Q: What does r2SCAN with the RPA's correction give for a Vac_N^{0} center in monoclinic YSc5N6 (yttrium scandium nitride) [C2/m]?
A: The N vacancy formation energy with RPA correction is 3.01 eV.

Q: What does r2SCAN with the RPA's correction give for a Vac_N^{0} center in rhombohedral ScTiN2 (scandium titanium nitride) [R-3m]?
A: The N vacancy formation energy with RPA correction is 3.74 eV.

Task: estimate the r2SCAN with the RPA's correction result for a Vac_N^{0} center in rock salt hafnium mononitride [Fm-3m].
Answer: N vacancy formation energy with RPA correction 3.34 eV

Task: estimate the r2SCAN with the RPA's correction result for a Vac_N^{0} center in beta-tantalum oxide nitride [P21/c].
Answer: N vacancy formation energy with RPA correction 2.95 eV

Task: estimate the r2SCAN with the RPA's correction result for a Vac_N^{0} center in rock salt zirconium mononitride.
Answer: N vacancy formation energy with RPA correction 3.55 eV

Task: estimate the r2SCAN with the RPA's correction result for a Vac_N^{0} center in wurtsalt ZrZnN2 [P3m1].
Answer: N vacancy formation energy with RPA correction 3.34 eV

Task: estimate the r2SCAN with the RPA's correction result for a Vac_N^{0} center in tetragonal Zr4N5 (zirconium nitride) [I4/m].
Answer: N vacancy formation energy with RPA correction 2.73 eV

Task: estimate the r2SCAN with the RPA's correction result for a neutral N vacancy in epsilon-Ti2N [P42/mnm].
Answer: N vacancy formation energy with RPA correction 4.15 eV

Q: What does r2SCAN with the RPA's correction give for a Vac_N^{0} center in antiperovskite InCo3N?
A: The N vacancy formation energy with RPA correction is 0.33 eV.

Q: What does r2SCAN with the RPA's correction give for a Vac_N^{0} center in trigonal lithium zirconium nitride [P-3m1]?
A: The N vacancy formation energy with RPA correction is 4.34 eV.

Q: What does r2SCAN with the RPA's correction give for a Va_N^{0} center in hexagonal V5Si3N [P63/mcm]?
A: The N vacancy formation energy with RPA correction is 0.90 eV.

Q: What does r2SCAN with the RPA's correction give for a Vac_N^{0} center in trigonal Y2ScN3 (yttrium scandium nitride) [P-3m1]?
A: The N vacancy formation energy with RPA correction is 2.80 eV.

Q: What does r2SCAN with the RPA's correction give for a Vac_N^{0} center in inverse perovskite AlTi3N?
A: The N vacancy formation energy with RPA correction is 3.05 eV.

Task: estimate the r2SCAN with the RPA's correction result for a Vac_N^{0} center in rhombohedral YZrN2 (yttrium zirconium nitride) [R-3m].
Answer: N vacancy formation energy with RPA correction 4.08 eV

Q: What does r2SCAN with the RPA's correction give for a Vac_N^{0} center in rock salt scandium mononitride?
A: The N vacancy formation energy with RPA correction is 3.19 eV.

Task: estimate the r2SCAN with the RPA's correction result for a Vac_N^{0} center in trigonal YSc2N3 (yttrium scandium nitride) [P-3m1].
Answer: N vacancy formation energy with RPA correction 2.96 eV

Task: estimate the r2SCAN with the RPA's correction result for a Vac_N^{0} center in rhombohedral Sc3Hf5N8 (scandium hafnium nitride) [R-3m].
Answer: N vacancy formation energy with RPA correction 3.92 eV